Calculations on the point defect Sn_Al in K2H2AlOF5 (space group Cmcm, #63) (substitution level 1/4) with DFT (PBEsol) yield a calculated widest DOS gap near the Fermi level E_F of 2.874 eV and a calculated E_gap (HOMO-LUMO) of 0.284 eV.

Calculations on Bi3TiBa (space group P63/mmc, #194) with PBEsol+DMFT yield a largest long-lived d-shell local moment in the paramagnetic state of 0.150 μ_B, a highest instantaneous on-site magnetic moment of the d electrons of 1.624 μ_B and a quasiparticle mass enhancement of 1.090.

Calculations on a (100) film of HfWTi2O8 (about 10 Å thick ({100} on the underlying tetragonal axes)) with DFT (PBEsol) yield a total magnetic moment per atom of 0.13 μ_B/atom.

Calculations on the neutral point defect Al_Au in AlAuS2 (space group P2/c, #13) (supercell size: 32 atoms) with r2SCAN meta-GGA yield an average outward breathing displacement of the defect's nearest neighbours of 0.210 Å and a displacement d_max of the most displaced host atom of 0.464 Å.

With r2SCAN meta-GGA, we obtain for VH4O2Cl2 (space group C2/m, #12) (remark: not the ground state) a total magnetic moment per atom of 0.33 μ_B/atom.

Calculations on NbK3Se2Te2 (1 1 0) (space group Fmm2, #42) (12.1 Å slab) with HISS yield a calculated energy gap of 2.42 eV.

With HISS, we obtain for the neutral point defect Zn_Au (14-fold site) in Zn6Au6Ca (space group P6/mmm, #191) (supercell size: 39 atoms) an electronic density of states near the Fermi level (within about 0.4 eV) of 0.276 states/eV per atom.

With HSE06+D3, we obtain for a two-dimensional structure of BiNO4 (space group Aem2, #39) (1L) a calculated energy gap of 4.41 eV.

Calculations on a film with its surfaces parallel to the (0001) planes of Co9Nb2Ta (about 12 Å thick, orientation given in the ordered crystal's axes, with platinum in place of the outermost cobalt) with optB86b-vdW yield a total magnetic moment per atom of 0.15 μ_B/atom.

With HSE06 hybrid DFT, we obtain for the (110) surface of Pb2HgF6 (space group Immm) (10.0 Å film) a surface energy γ of 0.15 J/m2.

With DFT (PBEsol), we obtain for the neutral point defect Va_In (site 1 of 5) in In7AgBa2 (space group P-4m2, #115) (supercell size: 30 atoms) an electronic density of states near the Fermi level (within about 0.4 eV) of 0.432 states/eV per atom.

Calculations on the neutral point defect Se_Mo in MoW3Se4Te4 (space group P-6m2, #187) (supercell size: 48 atoms) with mBEEF (remark: doubtful: the moment doesn't fit the electron count, so bands are partly filled on this k-mesh) yield a total spin moment per cell of 0.658 μ_B and a maximum spin magnetic moment on a single atom of 0.310 μ_B.